First-principles data

1. amorphous In-Ga-Zn-O (In:Ga:Zn = 3:2:1), O atom (bonded to 2 In and 1 Ga; 3.12 Å from the defect) at an O vacancy holding one H (charge -1; as H on metal; the missing O was bonded to 2 In and 2 Ga; nearest metals Ga at 1.6 Å, Ga at 1.7 Å, In at 2.5 Å, In at 2.9 Å and In at 3.5 Å): HSE06 on r2SCAN geometries (remark: such values missed their lab check; a learned potential made the glass; metals trap two of the electrons, and in HSE06 such forms are almost never as stable as charge +1; includes a lasting rearrangement of the glass) ¹⁷O QCC (C_Q) 5.35 MHz
2. the reaction SiHI2* → SiHI* + I* on Si/Ti-terminated Ti5Si3(0001): harmonic transition-state theory on RPBE//rev-vdW-DF2 (remark: the program warned about an electronic state; further bonds break past the saddle) 200 °C forward rate constant, log10(k/s⁻¹) 4.8, 300 °C forward rate constant, log10(k/s⁻¹) 6.2, 400 °C forward rate constant, log10(k/s⁻¹) 7.2, log10 of the reverse rate constant in s⁻¹ at 300 °C, per site at unit coverages -3.9
3. bulk Y2O3 in Ia-3, etch reaction 1/2 Y2O3(s) + 3 CH3SH(g) → Y(SCH3)3(g) + 1.5 H2O(g): r2SCAN+rVV10 overall ΔE per removed atom 3.83 eV
4. a-HfO2 on monolayer WSe2, Se atom (bonded to 3 W at 2.49 to 2.50 Å; 3.5 Å from the defect's centre; 1.4 Å into the monolayer WSe2 from the other interface) at a Se vacancy (charge 0; 1.6 Å into the monolayer WSe2 from the interface) in a stack: HSE06 ΔSCF on HSE06+D3(BJ) geometries (remark: atoms' shifts narrowly missed their lab check; one small model of the interface) defect-induced shift in the Se 3d binding energy of the same atom -0.09 eV
5. amorphous In-Ga-O with In:Ga = 1:5, O atom (of a hydroxyl; neighbours Ga at 1.87 Å (which has 5 O), In at 2.19 Å (6 O); H at 1.040 Å; 1.04 Å from the defect) at interstitial H (charge +1; as a hydroxyl; nearest metals Ga at 2.3 Å, Ga at 2.5 Å, In at 2.5 Å, Ga at 2.6 Å and Ga at 3.0 Å): HSE06 on r2SCAN geometries (remark: such values missed their lab check; a learned potential made the glass; the sign means little, as η is near 1) ¹⁷O QCC (C_Q) -3.21 MHz, EFG tensor asymmetry 0.90
6. tetragonal SrTiO3 in I4/mcm, Os on Ti's site, charge -1, spin 1/2, about C4h symmetry, nucleus: O with 2 Ti at 1.92 to 1.99 Å and 2 Sr at 2.66 to 2.71 Å, 4.4 Å from the atom with the most spin, mean of 8 alike: HSE06 (remark: some of the distortion may be the host's own) isotropic hyperfine interaction with the oxygen-17 nucleus -0.30 MHz, ¹⁷O anisotropic hfi parameter (A∥ − a)/2 -0.19 MHz, CQ(¹⁷O) -1.14 MHz, asymmetry parameter of the electric-field-gradient (EFG) tensor 0.11, local spin population from Voronoi analysis 0.000 electrons, p-projected spin magnetization within the atom's PAW sphere 0.001 electrons
7. Y_Hf–V_O pair at the 180° domain wall lying in the (100) plane of the polar o-phase (Pca2₁) of HfO2, tetragonal pattern reversed, polar layers in register, charge +1, defect at (0, 0, 0) and (-0.25, -0.25, -0.25) in the non-polar parent cell, 3-fold O site, one defect per 51 Å² of wall: r2SCAN+rVV10 (remark: not checked against measurements; the defect changes its form as the wall passes; uncorrected for its images' field, which can attract the wall) absolute energy difference between the two domains 0.787 eV
8. bare GaAs(110), surface Ga atom (bonded to 3 As, and to N of the adsorbate; 0.2 Å below the adsorbate-free surface's top heavy atom) beside intact adsorbed ZrCp(NMe2)3, coverage 0.74 per nm²: r2SCAN+rVV10 shortest Ga-As bond distance 2.44 angstrom, maximum Ga–As bond length 2.51 angstrom, Ga(surface)-N(adsorbate) bond distance 2.02 angstrom
9. α-cristobalite SiO2(101) with 4.9 OCH3 per nm², recoil ejection of SiO(CH3) from the surface, 31.68 eV of recoil energy imparted along the outward normal to the entire SiO(CH3) moiety, attached via 3 Si–O bonds with its Si lying 3.33 Å beneath the topmost atom, 1.63 nm² simulation cell, 0 K, single run: r2SCAN molecular dynamics ΔE_pot(t = 49.55 fs) 19.38 eV, ΔE_pot(t = 58.26 fs) 20.62 eV, ΔE_pot(t = 67.58 fs) 20.03 eV, ΔE_pot(t = 77.88 fs) 20.37 eV
10. GaN (P63mc) with F on 6.25% of the N sites (2.7×10²¹ cm⁻³), periodic array of neutral dopants, at the undoped r2SCAN lattice, site symmetry m, no spin-orbit coupling: r²SCAN (remark: not checked against measurements; another form is close in energy, and other methods may prefer it) VBM energy of the doped crystal relative to the pristine VBM, after alignment at the host cores -0.137 eV, valence-band-edge spectral weight after doping 82 %, atom-projected weight of F at the valence band edge EV 0.5 %
11. the aqueous cleavage of the Ge-Ge bond of Ge(GeH3)(OH)F-GeH3 (a cluster model of germanium) by F⁻, 3 further explicit waters, etchant at 1 mol/L, associative path: ωB97M-V/C-PCM//B3LYP-D4 (remark: this method missed its lab check) reactant-complex free energy at 25 °C, referenced to the free reactants 26.0 kJ/mol, ΔG‡(TS1) vs. separated reactants (Ge–F formation, 25 °C) 31.7 kJ/mol, relative Gibbs energy of intermediate 1 (adduct, 25 °C, separated reactants = 0) 10.7 kJ/mol, Gibbs energy of the second transition state relative to the separated reactants (Ge-O forms and Ge-Ge breaks, 25 °C) 116.5 kJ/mol, ΔG(IM2) relative to isolated reactants (bond cleaved, new group on central atom, T = 25 °C) 90.4 kJ/mol, relative Gibbs energy of the third transition state (hydrogen transfer, 25 °C, separated reactants = 0) 96.5 kJ/mol
12. gaseous LaCl2(OSiMe3)⁺, doublet, cation of: dichloro(trimethylsiloxo)lanthanum: ωB97X-D3(BJ) Hirshfeld charge of the lanthanum atom 1.08 e, least positive chlorine partial atomic charge (Hirshfeld) -0.28 e, most positive chlorine Hirshfeld atomic charge -0.27 e, Hirshfeld charge of the trimethylsilanolate ligand 0.47 e, unpaired spin population on lanthanum from Hirshfeld analysis 0.00, Hirshfeld spin on each Cl 0.00